First-principles data

formula; symmetry; functional; result
triclinic C14H15NO; P-1; r²SCAN+rVV10; "modulus of the nitrogen nuclear quadrupole coupling e²Qq/h 4.13 MHz; highest NQR transition frequency for N 3.39 MHz"
SrVCoAs2; I-4m2; r2SCAN; "modulus of the vanadium nuclear quadrupole coupling e²Qq/h 1.94 MHz; highest NQR transition frequency for V 0.415 MHz; electric field gradient V_zz at Co 5.18 ×10²¹ V/m²; EFG asymmetry parameter η at the Co site 0.00; modulus of the cobalt nuclear quadrupole coupling e²Qq/h 52.7 MHz; highest NQR transition frequency for Co 11.3 MHz"
cubic Mg(NO3)2 (magnesium dinitrate); Pa-3; r2SCAN; "modulus of the nitrogen nuclear quadrupole coupling e²Qq/h 0.374 MHz; highest NQR transition frequency for N 0.280 MHz; electric field gradient V_zz at O 21.8 ×10²¹ V/m²; EFG asymmetry parameter η at the O site 0.73; modulus of the oxygen nuclear quadrupole coupling e²Qq/h 13.5 MHz; highest NQR transition frequency for O 3.72 MHz"
tetragonal Ca2MnPd4Ge3; P-4m2; r2SCAN; "modulus of the manganese nuclear quadrupole coupling e²Qq/h 14.1 MHz; highest NQR transition frequency for Mn 4.23 MHz"